Relaxed structures from a DFT study of Ru(EtCp)2 adsorbed on Al-terminated RuAl(100) precovered with 6.2 CH3 per nm²

They can include metastable forms and reference structures, such as a clean host or a free molecule. Learned potentials proposed many of the starting structures, and made any amorphous part.

A slab (Al72C24H48Ru55), relaxed in rev-vdW-DF2 with the first 72 atoms held:
199
Lattice="12.6974 0 0 0 12.6974 0 0 0 30" pbc="T T F"
Al 0 0 6
Al 4.233 0 6
Al 8.465 0 6
Al 2.116 2.116 6
Al 6.349 2.116 6
Al 10.581 2.116 6
Al 0 4.233 6
Al 4.233 4.233 6
Al 8.465 4.233 6
Al 2.116 6.349 6
Al 6.349 6.349 6
Al 10.581 6.349 6
Al 0 8.465 6
Al 4.233 8.465 6
Al 8.465 8.465 6
Al 2.116 10.581 6
Al 6.349 10.581 6
Al 10.581 10.581 6
Ru 2.116 0 7.496
Ru 6.349 0 7.496
Ru 10.581 0 7.496
Ru 0 2.116 7.496
Ru 4.233 2.116 7.496
Ru 8.465 2.116 7.496
Ru 2.116 4.233 7.496
Ru 6.349 4.233 7.496
Ru 10.581 4.233 7.496
Ru 0 6.349 7.496
Ru 4.233 6.349 7.496
Ru 8.465 6.349 7.496
Ru 2.116 8.465 7.496
Ru 6.349 8.465 7.496
Ru 10.581 8.465 7.496
Ru 0 10.581 7.496
Ru 4.233 10.581 7.496
Ru 8.465 10.581 7.496
Al 0 0 8.993
Al 4.233 0 8.993
Al 8.465 0 8.993
Al 2.116 2.116 8.993
Al 6.349 2.116 8.993
Al 10.581 2.116 8.993
Al 0 4.233 8.993
Al 4.233 4.233 8.993
Al 8.465 4.233 8.993
Al 2.116 6.349 8.993
Al 6.349 6.349 8.993
Al 10.581 6.349 8.993
Al 0 8.465 8.993
Al 4.233 8.465 8.993
Al 8.465 8.465 8.993
Al 2.116 10.581 8.993
Al 6.349 10.581 8.993
Al 10.581 10.581 8.993
Ru 2.116 0 10.489
Ru 6.349 0 10.489
Ru 10.581 0 10.489
Ru 0 2.116 10.489
Ru 4.233 2.116 10.489
Ru 8.465 2.116 10.489
Ru 2.116 4.233 10.489
Ru 6.349 4.233 10.489
Ru 10.581 4.233 10.489
Ru 0 6.349 10.489
Ru 4.233 6.349 10.489
Ru 8.465 6.349 10.489
Ru 2.116 8.465 10.489
Ru 6.349 8.465 10.489
Ru 10.581 8.465 10.489
Ru 0 10.581 10.489
Ru 4.233 10.581 10.489
Ru 8.465 10.581 10.489
Al 10.579 2.116 11.944
Al 2.115 2.117 11.958
Al 6.352 2.116 11.96
Al 0.006 4.236 11.985
Al 4.234 4.231 11.984
Al 8.458 4.239 11.989
Al 2.12 6.348 11.977
Al 6.344 6.349 11.985
Al 10.578 6.343 11.963
Al 0 8.465 11.955
Al 4.236 8.466 11.96
Al 8.465 8.463 11.96
Al 2.122 10.582 11.982
Al 6.345 10.582 11.983
Al 10.58 10.587 11.963
Al 0.007 12.693 11.986
Al 4.235 12.696 11.984
Al 8.458 12.693 11.989
Ru 0.002 2.118 13.463
Ru 4.233 2.113 13.452
Ru 8.462 2.118 13.47
Ru 10.581 4.237 13.5
Ru 2.119 4.285 13.539
Ru 6.345 4.282 13.542
Ru 0.033 6.307 13.536
Ru 4.223 6.294 13.527
Ru 2.117 8.463 13.464
Ru 6.354 8.466 13.472
Ru 10.58 8.465 13.467
Ru 0.029 10.621 13.54
Ru 4.236 10.635 13.533
Ru 8.434 10.618 13.542
Ru 2.122 12.649 13.535
Ru 6.347 12.647 13.543
Ru 10.582 12.691 13.499
Ru 8.429 6.31 13.552
Al 2.12 2.117 14.702
Al 6.344 2.116 14.709
Al 10.582 2.116 14.714
Al 0.008 8.464 14.717
Al 4.234 8.465 14.699
Al 8.463 8.463 14.744
Al 10.586 6.346 14.753
Al 10.58 10.582 14.764
Al 0.009 0.048 15.059
Al 8.466 0.042 15.073
Al 4.231 0.052 15.08
Al 0.002 4.188 15.068
Al 4.231 4.174 15.076
Al 8.463 4.193 15.075
Al 2.132 6.395 15.09
Al 6.309 6.391 15.087
Al 2.141 10.536 15.075
Al 6.329 10.538 15.094
C 12.661 0.254 17.046
C 8.569 0.225 17.059
C 4.215 0.287 17.068
C 4.223 3.902 17.058
C 8.534 4.005 17.069
C 12.645 3.968 17.058
C 2.08 6.644 17.078
C 6.164 6.64 17.065
H 9.008 8.066 17.141
C 2.137 10.28 17.058
C 6.379 10.319 17.081
H 10.462 6.09 17.154
H 5.135 6.93 17.338
H 11.534 7.528 17.326
H 0.831 0.827 17.418
H 3.314 0.829 17.404
H 11.755 0.785 17.384
H 5.085 0.873 17.413
H 9.361 0.933 17.361
H 3.366 3.283 17.375
H 5.133 3.373 17.395
H 7.678 3.42 17.447
H 11.788 3.352 17.382
H 0.857 3.462 17.427
H 9.446 3.48 17.404
H 1.166 7.187 17.378
H 2.931 7.245 17.443
H 6.82 7.447 17.422
H 1.27 9.678 17.386
H 3.04 9.74 17.393
H 7.305 9.809 17.402
H 7.625 0.604 17.488
H 5.534 9.712 17.45
H 4.171 4.843 17.622
H 12.579 4.926 17.594
H 8.508 4.974 17.591
H 2.09 5.693 17.628
H 6.4 5.731 17.637
H 2.104 11.229 17.613
H 6.351 11.28 17.613
H 4.235 12.025 17.604
H 8.789 11.964 17.557
H 12.68 11.978 17.557
H 11.558 9.966 17.702
C 10.729 6.948 17.806
C 9.512 7.808 18.107
C 10.825 10.048 18.506
H 11.146 6.514 18.726
H 8.767 7.224 18.669
C 9.815 9.075 18.839
C 10.714 11.142 19.427
H 11.322 12.042 19.427
H 2.04 9.545 19.748
H 0.603 7.339 19.929
C 9.084 9.588 19.964
H 0.878 11.751 20.081
C 9.64 10.855 20.328
H 8.243 9.091 20.444
H 2.62 11.879 20.421
Ru 11.183 9.308 20.528
C 0.136 7.883 20.749
C 1.791 9.898 20.761
C 1.678 11.422 20.758
H 9.3 11.495 21.138
C 0.572 9.164 21.236
H 11.181 6.505 21.423
H 2.639 9.598 21.405
C 11.722 7.442 21.537
H 1.456 11.816 21.761
C 12.404 9.51 22.331
C 11.454 8.453 22.517
H 12.462 10.42 22.923
H 10.672 8.421 23.272

A slab (Al72C24H48Ru55), relaxed in rev-vdW-DF2 with the first 72 atoms held:
199
Lattice="12.6974 0 0 0 12.6974 0 0 0 30" pbc="T T F"
Al 0 0 6
Al 4.233 0 6
Al 8.465 0 6
Al 2.116 2.116 6
Al 6.349 2.116 6
Al 10.581 2.116 6
Al 0 4.233 6
Al 4.233 4.233 6
Al 8.465 4.233 6
Al 2.116 6.349 6
Al 6.349 6.349 6
Al 10.581 6.349 6
Al 0 8.465 6
Al 4.233 8.465 6
Al 8.465 8.465 6
Al 2.116 10.581 6
Al 6.349 10.581 6
Al 10.581 10.581 6
Ru 2.116 0 7.496
Ru 6.349 0 7.496
Ru 10.581 0 7.496
Ru 0 2.116 7.496
Ru 4.233 2.116 7.496
Ru 8.465 2.116 7.496
Ru 2.116 4.233 7.496
Ru 6.349 4.233 7.496
Ru 10.581 4.233 7.496
Ru 0 6.349 7.496
Ru 4.233 6.349 7.496
Ru 8.465 6.349 7.496
Ru 2.116 8.465 7.496
Ru 6.349 8.465 7.496
Ru 10.581 8.465 7.496
Ru 0 10.581 7.496
Ru 4.233 10.581 7.496
Ru 8.465 10.581 7.496
Al 0 0 8.993
Al 4.233 0 8.993
Al 8.465 0 8.993
Al 2.116 2.116 8.993
Al 6.349 2.116 8.993
Al 10.581 2.116 8.993
Al 0 4.233 8.993
Al 4.233 4.233 8.993
Al 8.465 4.233 8.993
Al 2.116 6.349 8.993
Al 6.349 6.349 8.993
Al 10.581 6.349 8.993
Al 0 8.465 8.993
Al 4.233 8.465 8.993
Al 8.465 8.465 8.993
Al 2.116 10.581 8.993
Al 6.349 10.581 8.993
Al 10.581 10.581 8.993
Ru 2.116 0 10.489
Ru 6.349 0 10.489
Ru 10.581 0 10.489
Ru 0 2.116 10.489
Ru 4.233 2.116 10.489
Ru 8.465 2.116 10.489
Ru 2.116 4.233 10.489
Ru 6.349 4.233 10.489
Ru 10.581 4.233 10.489
Ru 0 6.349 10.489
Ru 4.233 6.349 10.489
Ru 8.465 6.349 10.489
Ru 2.116 8.465 10.489
Ru 6.349 8.465 10.489
Ru 10.581 8.465 10.489
Ru 0 10.581 10.489
Ru 4.233 10.581 10.489
Ru 8.465 10.581 10.489
Al 10.579 2.116 11.944
Al 2.115 2.117 11.958
Al 6.352 2.116 11.96
Al 0.006 4.236 11.985
Al 4.234 4.231 11.984
Al 8.458 4.239 11.989
Al 2.12 6.348 11.977
Al 6.343 6.349 11.985
Al 10.578 6.343 11.963
Al 0 8.465 11.955
Al 4.236 8.466 11.96
Al 8.465 8.463 11.96
Al 2.122 10.582 11.982
Al 6.345 10.582 11.983
Al 10.58 10.587 11.963
Al 0.007 12.693 11.986
Al 4.235 12.696 11.984
Al 8.458 12.693 11.989
Ru 0.002 2.118 13.463
Ru 4.233 2.113 13.453
Ru 8.462 2.118 13.47
Ru 10.581 4.237 13.5
Ru 2.119 4.285 13.539
Ru 6.345 4.282 13.542
Ru 0.033 6.307 13.536
Ru 4.223 6.294 13.528
Ru 2.117 8.463 13.464
Ru 6.353 8.466 13.472
Ru 10.58 8.466 13.467
Ru 0.029 10.621 13.54
Ru 4.236 10.635 13.533
Ru 8.434 10.618 13.542
Ru 2.122 12.649 13.535
Ru 6.347 12.647 13.543
Ru 10.582 12.691 13.499
Ru 8.429 6.31 13.552
Al 2.12 2.118 14.702
Al 6.344 2.116 14.709
Al 10.582 2.116 14.714
Al 0.007 8.464 14.718
Al 4.234 8.465 14.699
Al 8.463 8.463 14.744
Al 10.585 6.346 14.752
Al 10.58 10.583 14.765
Al 0.009 0.048 15.059
Al 8.466 0.042 15.073
Al 4.231 0.052 15.081
Al 0.002 4.188 15.068
Al 4.231 4.174 15.076
Al 8.464 4.194 15.075
Al 2.132 6.395 15.091
Al 6.309 6.391 15.087
Al 2.141 10.536 15.075
Al 6.329 10.538 15.094
C 12.66 0.256 17.046
C 8.568 0.225 17.058
C 4.214 0.286 17.068
C 4.224 3.902 17.058
C 8.537 4.008 17.069
C 12.643 3.971 17.058
C 2.082 6.643 17.079
C 6.168 6.639 17.065
H 9.018 8.086 17.142
C 2.136 10.28 17.058
C 6.378 10.319 17.081
H 10.471 6.108 17.164
H 5.141 6.934 17.341
H 11.541 7.546 17.338
H 0.83 0.83 17.418
H 3.313 0.829 17.403
H 11.755 0.789 17.383
H 5.083 0.872 17.414
H 9.361 0.931 17.361
H 3.365 3.285 17.375
H 5.132 3.371 17.394
H 11.787 3.353 17.382
H 0.856 3.467 17.429
H 9.445 3.477 17.403
H 1.17 7.188 17.382
H 2.935 7.24 17.444
H 6.829 7.443 17.421
H 1.27 9.675 17.384
H 3.039 9.74 17.394
H 5.532 9.713 17.45
H 7.302 9.808 17.402
H 7.624 0.606 17.487
H 7.677 3.43 17.45
H 4.174 4.843 17.622
H 12.574 4.929 17.593
H 8.518 4.978 17.589
H 2.09 5.691 17.628
H 6.402 5.729 17.636
H 2.101 11.227 17.614
H 6.35 11.28 17.613
H 4.233 12.025 17.604
H 8.785 11.965 17.557
H 12.679 11.981 17.559
H 11.574 9.977 17.728
C 10.735 6.967 17.816
C 9.516 7.827 18.11
C 10.83 10.064 18.521
H 11.147 6.535 18.739
H 8.768 7.243 18.668
C 9.814 9.094 18.844
C 10.711 11.16 19.439
H 11.323 12.058 19.445
H 2.007 9.48 19.751
H 0.536 7.299 19.999
C 9.069 9.612 19.958
H 0.901 11.72 20.072
C 9.624 10.878 20.326
H 8.221 9.119 20.428
H 2.652 11.808 20.382
Ru 11.16 9.328 20.551
C 1.705 11.379 20.741
C 0.082 7.873 20.805
C 1.779 9.853 20.762
H 9.275 11.521 21.13
C 0.546 9.156 21.26
H 2.626 9.539 21.401
H 11.098 6.55 21.514
C 11.659 7.477 21.605
H 1.509 11.791 21.742
C 12.389 9.548 22.347
C 11.415 8.517 22.56
H 12.467 10.472 22.916
H 10.634 8.521 23.316

A slab (Al72C24H48Ru55), relaxed in rev-vdW-DF2 with the first 72 atoms held:
199
Lattice="12.6974 0 0 0 12.6974 0 0 0 30" pbc="T T F"
Al 0 0 6
Al 4.233 0 6
Al 8.465 0 6
Al 2.116 2.116 6
Al 6.349 2.116 6
Al 10.581 2.116 6
Al 0 4.233 6
Al 4.233 4.233 6
Al 8.465 4.233 6
Al 2.116 6.349 6
Al 6.349 6.349 6
Al 10.581 6.349 6
Al 0 8.465 6
Al 4.233 8.465 6
Al 8.465 8.465 6
Al 2.116 10.581 6
Al 6.349 10.581 6
Al 10.581 10.581 6
Ru 2.116 0 7.496
Ru 6.349 0 7.496
Ru 10.581 0 7.496
Ru 0 2.116 7.496
Ru 4.233 2.116 7.496
Ru 8.465 2.116 7.496
Ru 2.116 4.233 7.496
Ru 6.349 4.233 7.496
Ru 10.581 4.233 7.496
Ru 0 6.349 7.496
Ru 4.233 6.349 7.496
Ru 8.465 6.349 7.496
Ru 2.116 8.465 7.496
Ru 6.349 8.465 7.496
Ru 10.581 8.465 7.496
Ru 0 10.581 7.496
Ru 4.233 10.581 7.496
Ru 8.465 10.581 7.496
Al 0 0 8.993
Al 4.233 0 8.993
Al 8.465 0 8.993
Al 2.116 2.116 8.993
Al 6.349 2.116 8.993
Al 10.581 2.116 8.993
Al 0 4.233 8.993
Al 4.233 4.233 8.993
Al 8.465 4.233 8.993
Al 2.116 6.349 8.993
Al 6.349 6.349 8.993
Al 10.581 6.349 8.993
Al 0 8.465 8.993
Al 4.233 8.465 8.993
Al 8.465 8.465 8.993
Al 2.116 10.581 8.993
Al 6.349 10.581 8.993
Al 10.581 10.581 8.993
Ru 2.116 0 10.489
Ru 6.349 0 10.489
Ru 10.581 0 10.489
Ru 0 2.116 10.489
Ru 4.233 2.116 10.489
Ru 8.465 2.116 10.489
Ru 2.116 4.233 10.489
Ru 6.349 4.233 10.489
Ru 10.581 4.233 10.489
Ru 0 6.349 10.489
Ru 4.233 6.349 10.489
Ru 8.465 6.349 10.489
Ru 2.116 8.465 10.489
Ru 6.349 8.465 10.489
Ru 10.581 8.465 10.489
Ru 0 10.581 10.489
Ru 4.233 10.581 10.489
Ru 8.465 10.581 10.489
Al 6.348 10.578 11.939
Al 0 0.006 11.959
Al 4.226 0.004 11.981
Al 8.468 0.004 11.982
Al 2.118 2.122 11.975
Al 6.344 2.116 11.951
Al 10.583 2.123 11.968
Al 4.236 4.236 11.985
Al 8.472 4.235 11.988
Al 0 4.255 11.976
Al 2.108 6.342 11.985
Al 10.586 6.341 11.983
Al 6.351 6.355 11.961
Al 8.472 8.449 11.996
Al 0 8.468 11.98
Al 4.219 8.455 11.993
Al 2.123 10.575 11.959
Al 10.575 10.569 11.953
Ru 2.148 0.03 13.531
Ru 6.341 0.001 13.465
Ru 10.551 0.002 13.527
Ru 0.024 2.12 13.483
Ru 4.191 2.113 13.521
Ru 8.476 2.11 13.521
Ru 2.169 4.238 13.522
Ru 6.356 4.236 13.455
Ru 10.541 4.259 13.536
Ru 0.003 6.417 13.528
Ru 4.184 6.351 13.538
Ru 2.115 8.418 13.547
Ru 10.577 8.412 13.539
Ru 6.345 8.461 13.475
Ru 0.001 10.574 13.452
Ru 4.229 10.578 13.482
Ru 8.464 10.574 13.481
Ru 8.513 6.345 13.559
Al 6.327 2.118 14.708
Al 0.011 4.261 14.712
Al 6.345 6.349 14.72
Al 2.12 10.575 14.727
Al 6.346 10.577 14.707
Al 10.574 10.55 14.724
Al 0.002 12.688 14.747
Al 10.615 2.135 14.787
Al 8.419 12.679 15.037
Al 2.111 2.149 15.06
Al 4.293 4.229 15.061
Al 8.416 4.21 15.077
Al 2.087 6.314 15.104
Al 10.621 6.333 15.114
Al 4.242 8.473 15.066
Al 8.443 8.472 15.063
Al 12.694 8.537 15.072
Al 4.264 12.686 15.058
C 1.907 2.117 17.031
C 4.601 4.157 17.04
C 12.639 9.091 17.014
C 8.17 12.537 17.014
C 8.167 4.018 17.058
C 1.979 6.214 17.095
C 10.808 6.233 17.101
C 4.386 8.608 17.058
C 8.297 8.621 17.054
C 4.388 12.539 17.051
H 11.804 9.802 17.177
H 7.333 11.853 17.239
H 1.317 1.232 17.321
H 10.05 1.74 17.311
H 5.138 3.234 17.324
H 7.396 3.262 17.287
H 0.864 9.632 17.299
H 1.35 2.996 17.397
H 5.223 5.002 17.385
H 1.509 5.269 17.421
H 11.836 5.937 17.375
H 7.439 9.246 17.355
H 5.032 9.449 17.363
H 5.043 11.707 17.36
H 4.789 0.756 17.521
H 7.913 0.807 17.482
H 7.834 4.957 17.535
H 10.12 5.497 17.536
H 1.388 7.038 17.518
H 8.165 7.639 17.539
H 4.817 7.697 17.507
H 3.405 8.767 17.535
H 9.198 9.079 17.497
H 3.4 12.352 17.503
H 2.855 2.074 17.584
H 9.081 3.7 17.584
H 3.669 4.176 17.619
H 2.973 6.256 17.561
H 10.606 7.197 17.59
H 9.047 12.148 17.554
H 12.499 8.28 17.742
H 11.312 12.063 17.762
C 10.911 1.584 17.964
C 11.547 0.321 18.233
C 11.522 2.572 18.807
H 11.273 3.631 18.84
H 1.649 12.111 19.012
C 12.547 0.52 19.248
H 8.255 11.008 19.496
C 12.524 1.915 19.593
H 10.699 10.361 19.577
H 0.316 11.189 19.708
C 0.812 12.174 19.735
H 7.636 0.9 19.879
H 9.64 8.984 19.977
Ru 10.574 1.046 20.051
H 0.473 2.4 20.32
C 9.976 9.976 20.313
C 8.789 10.928 20.456
C 8.458 0.825 20.588
C 9.146 12.307 20.929
H 1.966 0.675 21.149
C 1.384 12.439 21.127
H 8.064 10.497 21.172
C 9.028 1.905 21.335
H 8.719 2.947 21.294
H 10.508 9.843 21.266
H 2.055 11.624 21.432
H 0.579 12.524 21.871
C 10.153 12.654 21.895
C 10.081 1.368 22.146
H 10.845 11.961 22.368
H 10.71 1.928 22.833

A slab (Al72C24H48Ru55), relaxed in rev-vdW-DF2 with the first 72 atoms held:
199
Lattice="12.6974 0 0 0 12.6974 0 0 0 30" pbc="T T F"
Al 0 0 6
Al 4.233 0 6
Al 8.465 0 6
Al 2.116 2.116 6
Al 6.349 2.116 6
Al 10.581 2.116 6
Al 0 4.233 6
Al 4.233 4.233 6
Al 8.465 4.233 6
Al 2.116 6.349 6
Al 6.349 6.349 6
Al 10.581 6.349 6
Al 0 8.465 6
Al 4.233 8.465 6
Al 8.465 8.465 6
Al 2.116 10.581 6
Al 6.349 10.581 6
Al 10.581 10.581 6
Ru 2.116 0 7.496
Ru 6.349 0 7.496
Ru 10.581 0 7.496
Ru 0 2.116 7.496
Ru 4.233 2.116 7.496
Ru 8.465 2.116 7.496
Ru 2.116 4.233 7.496
Ru 6.349 4.233 7.496
Ru 10.581 4.233 7.496
Ru 0 6.349 7.496
Ru 4.233 6.349 7.496
Ru 8.465 6.349 7.496
Ru 2.116 8.465 7.496
Ru 6.349 8.465 7.496
Ru 10.581 8.465 7.496
Ru 0 10.581 7.496
Ru 4.233 10.581 7.496
Ru 8.465 10.581 7.496
Al 0 0 8.993
Al 4.233 0 8.993
Al 8.465 0 8.993
Al 2.116 2.116 8.993
Al 6.349 2.116 8.993
Al 10.581 2.116 8.993
Al 0 4.233 8.993
Al 4.233 4.233 8.993
Al 8.465 4.233 8.993
Al 2.116 6.349 8.993
Al 6.349 6.349 8.993
Al 10.581 6.349 8.993
Al 0 8.465 8.993
Al 4.233 8.465 8.993
Al 8.465 8.465 8.993
Al 2.116 10.581 8.993
Al 6.349 10.581 8.993
Al 10.581 10.581 8.993
Ru 2.116 0 10.489
Ru 6.349 0 10.489
Ru 10.581 0 10.489
Ru 0 2.116 10.489
Ru 4.233 2.116 10.489
Ru 8.465 2.116 10.489
Ru 2.116 4.233 10.489
Ru 6.349 4.233 10.489
Ru 10.581 4.233 10.489
Ru 0 6.349 10.489
Ru 4.233 6.349 10.489
Ru 8.465 6.349 10.489
Ru 2.116 8.465 10.489
Ru 6.349 8.465 10.489
Ru 10.581 8.465 10.489
Ru 0 10.581 10.489
Ru 4.233 10.581 10.489
Ru 8.465 10.581 10.489
Al 10.581 2.116 11.947
Al 4.238 0.004 11.987
Al 2.116 2.118 11.958
Al 6.348 2.108 11.957
Al 0.014 4.236 11.98
Al 4.224 4.238 11.978
Al 8.462 4.237 11.959
Al 6.34 6.346 11.984
Al 10.588 6.342 11.977
Al 2.116 6.35 11.989
Al 4.235 8.464 11.962
Al 8.466 8.484 11.955
Al 12.695 8.462 11.961
Al 2.12 10.582 11.979
Al 6.345 10.58 11.986
Al 10.577 10.581 11.974
Al 0.002 12.692 11.987
Al 8.462 12.685 11.983
Ru 0.001 2.115 13.461
Ru 4.233 2.121 13.459
Ru 8.462 2.093 13.458
Ru 2.119 4.288 13.536
Ru 6.314 4.269 13.524
Ru 10.616 4.264 13.508
Ru 4.232 6.3 13.548
Ru 8.461 6.353 13.496
Ru 10.582 8.433 13.476
Ru 2.112 8.464 13.463
Ru 6.352 8.459 13.475
Ru 0.028 10.621 13.535
Ru 4.231 10.637 13.525
Ru 2.121 12.651 13.534
Ru 10.583 12.689 13.523
Ru 0.003 6.3 13.55
Ru 8.429 10.63 13.557
Ru 6.349 12.647 13.557
Al 2.119 2.118 14.7
Al 6.343 2.112 14.717
Al 10.586 2.134 14.717
Al 8.464 4.218 14.72
Al 0 8.459 14.73
Al 4.23 8.467 14.704
Al 8.468 8.485 14.739
Al 10.584 10.548 14.765
Al 0.008 0.043 15.07
Al 8.475 0.034 15.088
Al 4.232 0.058 15.081
Al 0.028 4.184 15.079
Al 4.211 4.189 15.086
Al 10.57 6.342 15.056
Al 2.117 6.402 15.088
Al 6.357 6.377 15.075
Al 2.139 10.539 15.069
Al 6.309 10.529 15.091
C 10.398 6.331 17.036
C 4.239 0.317 17.067
C 12.67 0.312 17.053
C 8.573 0.399 17.058
C 0.005 3.916 17.064
C 4.247 3.947 17.07
C 6.512 6.465 17.067
C 2.104 6.643 17.076
C 6.175 10.21 17.065
C 2.103 10.296 17.05
H 8.818 1.467 17.216
H 5.127 9.997 17.337
H 11.394 10.655 17.34
H 11.723 0.781 17.372
H 3.342 0.866 17.406
H 5.112 0.913 17.386
H 0.784 0.992 17.366
H 11.831 3.317 17.38
H 0.905 3.374 17.405
H 3.368 3.383 17.427
H 5.138 3.376 17.387
H 10.122 5.329 17.409
H 9.62 7.032 17.375
H 7.349 7.113 17.376
H 1.213 7.21 17.4
H 2.986 7.212 17.42
H 6.76 9.329 17.371
H 2.917 9.644 17.41
H 1.158 9.813 17.354
H 6.703 5.469 17.503
H 11.331 6.622 17.545
H 7.615 0.217 17.575
H 4.264 4.902 17.613
H 12.665 4.863 17.619
H 2.1 5.689 17.62
H 5.602 6.859 17.55
H 2.178 11.246 17.596
H 0.092 12.093 17.647
H 4.271 12.07 17.626
H 9.345 12.514 17.589
H 8.707 10.37 17.705
H 6.493 11.06 17.688
C 10.902 9.955 18.017
C 9.487 9.817 18.221
C 11.569 9.061 18.924
H 12.645 8.925 19.011
C 9.289 8.847 19.258
H 8.327 8.513 19.641
C 10.572 8.373 19.698
H 1.121 10.988 19.795
H 11.571 0.535 19.882
H 8.884 0.334 20.128
Ru 10.419 10.534 20.061
H 1.227 0.026 20.154
H 10.667 6.307 20.157
H 0.288 7.157 20.592
C 1.344 11.718 20.585
C 11.044 12.573 20.569
C 10.806 7.269 20.685
C 9.62 12.469 20.698
H 2.398 11.602 20.873
C 12.187 7.29 21.337
H 10.019 7.309 21.457
C 11.658 11.659 21.492
C 9.339 11.485 21.7
C 0.424 11.51 21.787
H 12.362 8.246 21.853
H 8.352 11.174 22.034
H 12.285 6.479 22.072
H 0.598 10.512 22.222
C 10.592 10.986 22.187
H 0.689 12.235 22.58
H 10.724 10.234 22.962
